First-principles data

Formula & Space group & System & Theory & Result \\
\hline
Sn₄SSe₂Te & Cmmm & - & PBEsol & formation energy from the elements -0.41 eV/atom \\
Ti₄TaAg₃Al₂ & P4mm & - & HISS & theoretical bandgap energy 0.00 eV \\
Ga2AlN3 & P3m1 & +1.5% uniaxial strain along [0001] & rVV10 & volume 11.7 Å³/atom \\
W₃Cr₅ & P4/mmm & - & r2SCAN & volume 13.1 Å³/atom \\
CdSc3O & Pm-3m & - & PBEsol & formation energy from the elements -1.50 eV/atom \\
Ag3Bi & Pmmn & - & MACE-MPA-0 (machine-learned potential) & volume 21.5 Å³/atom \\
SrZn₂GaSi & I4mm & +2.4% uniaxial strain along [100], other dimensions held & r2SCAN & ⟨d_NN⟩ 2.684 angstrom; minimum first-shell coordination distance d_min of Ga 2.492 angstrom; longest Ga–neighbour distance in the first coordination sphere 2.614 angstrom \\
Ti2CoPtNi2Zn2 & C222 & - & r2SCAN & mean Co–neighbor distance (12 nearest neighbors) 2.616 angstrom \\
chalcopyrite ZnSiSb₂ & - & - & HSE06 & volume 27.6 Å³/atom \\
Zn₆SSe₅ & P3m1 & - & AM05 & volume 22.6 Å³/atom \\
RbNa₂H₃ & Immm & - & LDA & theoretical bandgap energy 2.82 eV \\
Ti₃S & R3̄c & - & MS1 & volume 17.1 Å³/atom \\